- CuAu-ordered Ga₀.₅Al₀.₅As, neutral interstitial copper atom, 32-atom cell, from the pure elements: GGA-PBE energy of formation 1.80 eV
- Ti₂AlC MAX phase (P6₃/mmc), (101̄0) surface plane, 5.3 Å film: GGA-PBEsol calculated band gap E_g 0.00 eV; vs experiment: bulk Ti2AlC (MAX phase, P63/mmc): band gap 0 eV (a metal, no gap)
- hexagonal Ti-Ni-Cd compound TiNiCd (P6̄2m), neutral titanium vacancy defect, 27-atom cell: r²SCAN density of electronic states g(E) within roughly 0.4 eV on either side of the Fermi level 0.797 states/eV per atom, near-E_F spin polarization 10.92 %, total magnetization of the cell 4.863 Bohr magnetons, maximum local spin moment 0.475 Bohr magnetons
- CdHgSeTe (Pmm2), neutral Te-on-Hg antisite, 32-atom cell, from the pure elements: GGA-PBEsol energy of formation 1.95 eV
- rutile-type RuO₂, (001) surface plane, 6.2 Å film: GGA-PBE work function Φ 4.44 eV; vs experiment: RuO2 (tetragonal, P42/mnm): work function 5.2 eV
- monoclinic titanium niobium silicide (TiNbSi₄) (P2₁/m), (010) surface plane, 5.4 Å film: GGA-PBEsol γ_surf 1.78 J/m2
- rhombohedral scandium gallium oxide (ScGaO₃) (R3c): GGA-PBE mean atomic volume 11.1 Å³ per atom
- alpha-quartz SiO₂ (P3₂21), (0001) surface plane, 5.5 Å film: GGA-PBEsol electron affinity (EA) 4.78 eV; vs experiment: SiO2 (amorphous): electron affinity 0.9 eV (298 K)